Calculated properties

DFT-PBEsol run on HfSiO₄ (hafnium silicate) (I4₁/amd), As in an interstitial position (Asᵢ), most stable configuration on the diffusion path (remark: a rival form or path lies close; not checked against measurements) finished: trace of the relaxation volume tensor for q = -1, EF at the VBM = 16.3 Å^3, trace of the relaxation volume tensor for q = -1, EF at the CBM = 12.6 Å^3
ωB97X-D3(BJ) run on gas-phase oxidative addition of H₂ to RhCl₃ to form RhH₂Cl₃ (remark: a ground state's spin is unsure) finished: TS entropy at 298 K and 1 bar relative to separated reactants (singlet pathway, step 2 of 2) = -116.5 J/(mol K), ΔZPVE (TS minus isolated reactants, singlet PES, step 2 of 2) = 15.4 kJ/mol
TASK on r2SCAN geometries run on AlN (aluminum nitride) (F4̄3m), shifted antiphase boundary (APB) on the (110) plane, sheared in-plane away from the ideal structure, repeat length 30 Å (remark: not checked against measurements; a shift away from the gap comes only from the repetition) finished: calculated band gap reduction = 0.133 eV, valence band maximum relative to that of the perfect crystal = 0.211 eV, E_CBM − E_CBM(perfect crystal) = 0.077 eV
DFT-r2SCAN run on regular Hf-O bond near the a-HfO₂/a-InGaZnO₄ interface, 1.5 Å into the amorphous HfO2 from interface 2, total charge 0, reaction: Hf-O + H2 → Hf-H + H-O (remark: one path at one site in one model; more than one step, with one saddle converged; not checked against measurements) finished: transition-state energy, ETS, with the bare neutral site and H₂ in the gas phase as the energy zero = 2.27 eV
DFT-HSE06 run on diamond cubic silicon, pair made of Ni in an interstitial position and an Al substitutional (Niᵢ–Al_Si), lowest-energy configuration for each charge state finished: formation energy change ΔE_form of the defect in charge state 0 for a -1.5% hydrostatic change in cell volume = 110 meV, formation energy change ΔE_form of the defect in charge state 0 for a +1.5% hydrostatic change in cell volume = -107 meV, formation energy relative to the unstrained crystal at -2% biaxial strain in the (001) plane, most stable orientation, defect charge 0 = 119 meV, formation energy relative to the unstrained crystal at +2% biaxial strain in the (001) plane, most stable orientation, defect charge 0 = -210 meV, formation energy at -1% strain under [110] uniaxial stress relative to the unstrained crystal, charge state 0, energetically most favourable orientation = 0 meV, formation energy at +1% strain under [110] uniaxial stress relative to the unstrained crystal, charge state 0, energetically most favourable orientation = -58 meV
harmonic transition-state theory on optB88-vdW//rev-vdW-DF2 run on reaction Mo((CH3)3CN)2(N(CH3)2)2* → Mo((CH3)3CN)2(N(CH3)2)* + N(CH3)2* on Mo(110) precovered with 4.6 H per nm², supercell area of 1.75 nm² (remark: the same calculation in rev-vdW-DF2 missed its lab check on clean surfaces' barriers; may be too fast, as any rise to the separated fragments isn't counted) finished: decadic logarithm of the forward rate coefficient in s⁻¹ at 200 °C = 6.3, decadic logarithm of the forward rate coefficient in s⁻¹ at 300 °C = 7.5, decadic logarithm of the forward rate coefficient in s⁻¹ at 400 °C = 8.4, log10 of the reactive sticking coefficient at 300 °C, neglecting site blocking by the layer = 0.0
optB88-vdW//rev-vdW-DF2 run on reaction H2* → 2 H* on Si-terminated C49-TiSi2(021) (axes a < c < b) (remark: the same calculation in rev-vdW-DF2 missed its lab check; DFT didn't follow the whole path) finished: forward activation barrier from the adsorbed reactant = 0.20 eV, Ea,app (from the gas-phase reactant) = 0.13 eV
r2SCAN ΔSCF run on amorphous In-Ga-Zn oxide (In:Ga:Zn = 1:1:2), O atom (neighbours Ga at 1.80 Å (which has 4 O), Ga at 1.84 Å (4 O), Zn at 2.07 Å (4 O)), defect-free, quenched sample 2 (remark: not checked against measurements; a learned potential made the glass) finished: core-electron binding energy shift ΔCEBE of O 1s from the O mean in the defect-free film = 0.47 eV